DFT results

* a-SiO$_2$ (4.1 OH/nm²), reaction O-H* + PH3 → O-PH2* + H2, lateral cell area 1.45 nm², under 10 Pa of gas: transition-state theory on rev-vdW-DF2//r2SCAN+rVV10 (remark: this method missed its lab check on sticking probabilities; one patch of a glass that a learned potential made; the slab has a lower form) log10 of the net turnover frequency in s⁻¹ at 150 °C, neglecting competing reactions -27.0, log10 of the net turnover frequency in s⁻¹ at 250 °C, neglecting competing reactions -21.8, log10 of the net turnover frequency in s⁻¹ at 350 °C, neglecting competing reactions -18.1, log10 of the net turnover frequency in s⁻¹ at 450 °C, neglecting competing reactions -15.5
* bare TiN(100), reaction SiPh(OMe)3 → SiPh(OMe)2* + OMe* (SiPh(OMe)3 = trimethoxy(phenyl)silane), 1.16 nm² cell, gas at 10 Pa: transition-state theory on optB88-vdW//r2SCAN+rVV10 (remark: r2SCAN+rVV10 missed its lab check on sticking probabilities; crowded by its periodic images; the product can fall back, so it assumes a further step that takes 1 s) log10 of the net turnover frequency in s⁻¹ at 150 °C, neglecting competing reactions -2.8, log10 of the net turnover frequency in s⁻¹ at 250 °C, neglecting competing reactions -1.9, log10 of the net turnover frequency in s⁻¹ at 350 °C, neglecting competing reactions -2.1, log10 of the net turnover frequency in s⁻¹ at 450 °C, neglecting competing reactions -4.0
* bare Ru(0001) slab, reaction HfCp(NMe2)3 → Hf(C5H5)(NMe2)2* + NMe2* (HfCp(NMe2)3 = (cyclopentadienyl)tris(dimethylamido)hafnium) at a full inhibitor layer of 3-hexyne (bound by hexyne → C6H9* + ½ H2; 3.2 per nm²), less one molecule per cell,, lateral cell area 1.57 nm², under 10 Pa of gas: transition-state theory on r2SCAN+rVV10 (remark: not checked against measurements; the product can fall back, so it assumes a further step that takes 1 s; with estimated vibrations) log10 of the net turnover frequency in s⁻¹ at 150 °C, neglecting competing reactions -28.5, log10 of the net turnover frequency in s⁻¹ at 250 °C, neglecting competing reactions -26.9, log10 of the net turnover frequency in s⁻¹ at 350 °C, neglecting competing reactions -25.9
* amorphous Si3N4 with 4.3 NH2 and 4.3 NH per nm², reaction [C2H3O2]* + Ru(chd)(CO)3 → [C2H3O2]Ru(chd)(CO)2* + CO (Ru(chd)(CO)3 = tricarbonyl(1,3-cyclohexadiene)ruthenium) at a full inhibitor layer of acetic acid (bound by AcOH + NH2* → C2H3O2* + NH3; 4.3 per nm²), less one molecule per cell,, 1.16 nm² cell, gas at 10 Pa: transition-state theory on optB88-vdW//r2SCAN+rVV10 (remark: not checked against measurements; from a constrained structure, not a true saddle; its edge-sharing tetrahedra may be unusually reactive; one patch of a glass that a learned potential made; the separated products may be too high; the slab has a lower form; with estimated vibrations) log10 of the net turnover frequency in s⁻¹ at 150 °C, neglecting competing reactions -12.0, log10 of the net turnover frequency in s⁻¹ at 250 °C, neglecting competing reactions -9.7, log10 of the net turnover frequency in s⁻¹ at 350 °C, neglecting competing reactions -8.2
* a-Al$_2$O$_3$ (7.2 OH/nm²), reaction O-H* + MoO2Cl2 → O-MoO2Cl* + HCl at a full inhibitor layer of methanethiol (bound by MeSH + OH* → CH3S* + H2O; 4.5 per nm²), less one molecule per cell,, lateral cell area 1.11 nm², under 10 Pa of gas: transition-state theory on r2SCAN+rVV10 (remark: not checked against measurements; an unconfirmed saddle; one patch of a glass that a learned potential made; the separated products may be too high; the slab has a lower form; with estimated vibrations) log10 of the net turnover frequency in s⁻¹ at 250 °C, neglecting competing reactions -1.7, log10 of the net turnover frequency in s⁻¹ at 400 °C, neglecting competing reactions -1.8, log10 of the net turnover frequency in s⁻¹ at 550 °C, neglecting competing reactions -1.8
* bare Cu(111) slab, reaction Ru(EtCp)2 → C14H17Ru* + H* (by C-H scission; Ru(EtCp)2 = bis(ethylcyclopentadienyl)ruthenium) at a full inhibitor layer of butylphosphonic acid (bound by BuPO3H2 → PC4H10O3* + ½ H2; 5.4 per nm²), lateral cell area 1.48 nm², under 10 Pa of gas: transition-state theory on rev-vdW-DF2//r2SCAN+rVV10 (remark: not checked against measurements; a surface atom is drawn up, over an unknown barrier; from a constrained structure, not a true saddle; the final products' energy is unknown; with estimated vibrations) log10 of the net turnover frequency in s⁻¹ at 150 °C, neglecting competing reactions -33.1, log10 of the net turnover frequency in s⁻¹ at 250 °C, neglecting competing reactions -26.9, log10 of the net turnover frequency in s⁻¹ at 350 °C, neglecting competing reactions -22.6
* bare W(110) slab, reaction Ru(EtCp)2 → C14H17Ru* + H* (by C-H scission; Ru(EtCp)2 = bis(ethylcyclopentadienyl)ruthenium) at a full inhibitor layer of butanal (bound by butanal → C4H7O* + ½ H2; 4.0 per nm²), less one molecule per cell,, lateral cell area 1.48 nm², under 10 Pa of gas: transition-state theory on r2SCAN+rVV10 (remark: not checked against measurements; assumes that the H is carried off; with estimated vibrations) log10 of the net turnover frequency in s⁻¹ at 150 °C, neglecting competing reactions 4.2, log10 of the net turnover frequency in s⁻¹ at 250 °C, neglecting competing reactions 3.7, log10 of the net turnover frequency in s⁻¹ at 350 °C, neglecting competing reactions 3.1
* bare Mo(110) slab, reaction Ru(chd)(CO)3 → Ru(CO)3* + chd* (Ru(chd)(CO)3 = tricarbonyl(1,3-cyclohexadiene)ruthenium), lateral cell area 1.12 nm², under 10 Pa of gas: transition-state theory on rev-vdW-DF2//r2SCAN+rVV10 (remark: this method missed its lab check on sticking probabilities; crowded by its periodic images; from a constrained structure, not a true saddle; with estimated vibrations) log10 of the net turnover frequency in s⁻¹ at 150 °C, neglecting competing reactions 2.0, log10 of the net turnover frequency in s⁻¹ at 250 °C, neglecting competing reactions 3.8, log10 of the net turnover frequency in s⁻¹ at 350 °C, neglecting competing reactions 3.8, log10 of the net turnover frequency in s⁻¹ at 450 °C, neglecting competing reactions 3.5